With SCAN+rVV10, we obtain for PtSnSe4 (C2/m) a theoretical bandgap of 0.72 eV. With hybrid DFT (HSE06), we obtain for Hg6S4SeTe (P3m1) (in the Cd6S4SeTe lattice) a theoretical bandgap of 0.00 eV. Calculations on Ni3N2 (R-3c) with DFT-LDA yield a theoretical bandgap of 0.00 eV. With MVS, we obtain for Cd4Hg2S3Se3 (P3m1) ((0001)-plane biaxial strain: -0.8%) a theoretical bandgap of 1.27 eV. When unstrained TiCaO3 (perovskite, Pnma) is measured, the band gap is 3.5 eV (approximate). Calculations on tetragonal TiCaO3 perovskite ([110] axis strained uniaxially by -0.75%) with AM05 yield a theoretical bandgap of 2.29 eV. Calculations on AuYSi (P63/mmc) with hybrid DFT (HSE06) yield a theoretical bandgap of 0.00 eV. With PBEsol+DMFT, we obtain for Ru3CrN4 (R-3m) (on the lattice of Ti3CrN4) a theoretical bandgap of 0.00 eV. Calculations on C52H32N6 (P-1) (at 1 GPa) with HSE06+D3(BJ) (remark: doubtful: the cell isn't fully relaxed) yield a theoretical bandgap of 2.30 eV. With r2SCANh, we obtain for BiInRbH (P3m1) (remark: doubtful) a theoretical bandgap of 0.68 eV. With LMBJ, we obtain for ZnAg2GeSSe3 (Cm) a theoretical bandgap of 1.02 eV. Calculations on TiGaCr3Se8 (R3m) (uud state) with M06-SX yield a theoretical bandgap of 1.08 eV. With DFT-LDA, we obtain for V2SiN2S2 (P-6m2) a theoretical bandgap of 0.00 eV. In experiments on Te (trigonal), the band gap is 0.33 eV (thermal gap). With HSE06+D3(BJ), we obtain for Te (C2/c) a theoretical bandgap of 1.10 eV. With hybrid DFT (HSE06), we obtain for HgZn3MnZr (R3m) a theoretical bandgap of 0.00 eV. Calculations on CuKRb2Cs2Sb2 (R-3m) ((10-10)-plane biaxial strain: +1%) with hybrid DFT (HSE06) yield a theoretical bandgap of 1.26 eV. With DSH, we obtain for monoclinic benzene (C6H6) (P21/c) (at 2 GPa) a theoretical bandgap of 6.57 eV.